Computed values

Calculations on a neutral Zr antisite on the Pt site (next to 8 Mg and 4 Pt) in Mg2ZrPt3 (#123) (24-atom cell) with HISS yield a DOS within ~0.4 eV of EF of 0.392 states/eV per atom.
With r2SCAN meta-GGA, we obtain for Ag substituting for Li in LiPd2 (Fd-3m) (1 in 8) a DOS within ~0.4 eV of EF of 0.436 states/eV per atom.
With r2SCAN meta-GGA, we obtain for a neutral Ag monovacancy (site 8 of 8) in AuAg12In2Sn (#99) (32-atom cell) a DOS within ~0.4 eV of EF of 0.299 states/eV per atom.
With LDA (VWN), we obtain for ordered Pt3Ge1.5Si0.5 (#12) a DOS within ~0.4 eV of EF of 0.365 states/eV per atom.
Calculations on a neutral Ag antisite on the Sn site in Ag4SnSe5 (#87) (40-atom cell) with optPBE-vdW yield a DOS within ~0.4 eV of EF of 0.462 states/eV per atom.
Calculations on Ca2PtSi (#160) with BEEF-vdW yield a DOS within ~0.4 eV of EF of 0.685 states/eV per atom.
With revTPSS, we obtain for Nb2WSiGe (#26) a DOS within ~0.4 eV of EF of 0.603 states/eV per atom.
With r²SCAN+rVV10, we obtain for substitutional Lu on the Sc site (site 1 of 3) in MgSc5 (#187) (1 in 20) a DOS within ~0.4 eV of EF of 1.577 states/eV per atom.